| Crystal | Symmetry | System | Method | Remark | Result |
|---|---|---|---|---|---|
| Ga₂InN₂Sb | P3m1 | - | r²SCAN+rVV10 | - | computed band gap 0.0 eV |
| TiGeO₄ | Cmmm | - | PBE | - | computed band gap 1.3 eV |
| Pb₂SeTe | Pm | +3% biaxial strain parallel to (010) | PBE | doubtful | energy relative to the unstrained cell 9.180 meV/atom |
| Pt₄SiGe₃ | R3 | in the Ni₄SiGe₃ lattice | PBE | - | computed band gap 0.0 eV |